Calculated properties

Task: estimate the r2SCAN result for Pt$_{Mg}$ in MgO (magnesium oxide) (ground-state structure at each charge state q) (remark: the supercell may bias an open shell's anisotropy; not checked against measurements).
Answer: triply degenerate eigenvalue of the elastic dipole tensor (q = 0, > 0 for dilatation of the crystal) 8.0 eV

Task: estimate the B2GP-PLYP-D3(BJ)//ωB97X-D3(BJ) result for gaseous ClNO2 (name: nitryl chloride) (remark: not checked against measurements).
Answer: vertical ionization potential 12.66 eV, IE_ad (cation made up of loosely associated fragments) 10.60 eV, EA (vertical) 0.48 eV, adiabatic EA (large bond elongation in the anion) 2.58 eV and VDE of the anion (substantial bond elongation) 3.80 eV

Task: estimate the HSE06-D3(BJ)//r2SCAN+rVV10 result for a neutral Pb atom on Si's site in bare silicon (001) wafer surface, 2×1 reconstructed (surface supercell of 2.36 nm²) (remark: r2SCAN+rVV10 missed its lab check).
Answer: E$_{seg}$(9→1), top layer, negative = favourable -1.64 eV, segregation energy from the ninth to the second atomic layer, negative if favourable -0.36 eV, E(layer 3, between dimer rows) − E(layer 9) -0.39 eV, segregation energy to the 3rd atomic layer from the 9th, under a dimer row (negative = energetically favored) -0.05 eV, E(layer 4, between dimer rows) − E(layer 9) -0.31 eV and ΔE(9→4) under a dimer row, negative when favorable 0.17 eV

Q: What does B2GP-PLYP-D3(BJ)//ωB97X-D3(BJ) give for gaseous CuH(acac) (name: (acetylacetonato)hydridocopper) (remark: not checked against measurements; the double hybrid and the other functionals disagree)?
A: The EA (vertical) is 2.16 eV, the EA (adiabatic) is 2.55 eV and the anion vertical detachment energy is 3.23 eV.

Task: estimate the transition-state theory on r2SCAN+rVV10 result for tetrakis(dimethylamido)hafnium adsorbed on a full inhibitor layer of methanethiol (bound by MeSH → CH3S* + ½ H2; 8.1 per nm²) on W(110) (clean surface) (supercell area of 1.48 nm²) (remark: not checked against measurements; with estimated vibrations).
Answer: activation energy for molecular desorption from the Arrhenius equation at 250 °C 0.68 eV, log10 of the attempt frequency for molecular desorption in s⁻¹ at 250 °C 19.1, common logarithm of k$_{des}$ in s⁻¹ for the molecularly adsorbed species leaving intact at 150 °C 10.9 and common logarithm of k$_{des}$ in s⁻¹ for the molecularly adsorbed species leaving intact at 250 °C 12.5

Q: What does optB88-vdW//rev-vdW-DF2 give for CHCHO* dissociation into HCO* and CH* on Ru(0001) (remark: not checked against measurements)?
A: The reaction energy with each species adsorbed separately is -0.13 eV.

Q: What does r2SCAN on r2SCAN+rVV10 geometries give for a slab model of the cubic HfO$_{2}$ (110) surface (Fm-3m, free-standing, 8 cation layers) (2 H$_{2}$O adsorbed on each surface per 36 Å² cell) (remark: not checked against measurements)?
A: The parent bulk phase energy with the monoclinic (P21/c) bulk set to zero is 233.2 meV per cation.

Task: estimate the rev-vdW-DF2 result for C$_{2}$H$_{6}$* dissociation to 2 CH$_{3}$* on the Co/Si termination of CoSi$_{2}$(110) (remark: this method missed its lab check).
Answer: transition-state energy relative to the adsorbed reactant 2.43 eV and E$_{TS}$ relative to the gas-phase reactant 2.17 eV